Task: estimate the SevenNet-l3i5 (machine-learned potential) result for AgTiZr (space group P4/mmm, no. 123).
Answer: incompressibility 111 GPa

Task: estimate the PBEsol result for Mg2Cd4ZnTe7 (space group R3m).
Answer: incompressibility 40 GPa

Q: What does SevenNet-0 (machine-learned potential) give for Zn₃AgKSO₃ (space group Cm, no. 8)?
A: The incompressibility is 46 GPa.

Task: estimate the PBEsol result for RhCu2Al4 (space group Cmmm).
Answer: incompressibility 139 GPa

Task: estimate the LDA result for ordered CdS₀.₇₅Te₀.₂₅ (space group Cm, no. 8).
Answer: incompressibility 57 GPa

Task: estimate the HISS result for BaHgIn3 (space group I-4m2).
Answer: incompressibility 40 GPa

Q: What does PBEsol give for SnPb₅Te₆ (space group C2/m, no. 12)?
A: The incompressibility is 45 GPa.

Q: What does PBEsol give for In₉Mo₂Nb (space group Fmmm, no. 69)?
A: The incompressibility is 108 GPa.